Within PET-OMat-S (machine-learned potential), Mg substituting for Rh in Ti2Rh in I4/mmm (1 in 9) is found to have a substitution energy of 2.48 eV.

Within DFT-r2SCAN, Mg2YAg in F-43m is found to have a density of states within about 0.2 eV of the Fermi level of 0.535 states/eV per atom and a mean Fermi velocity of 4.655 10⁵ m/s.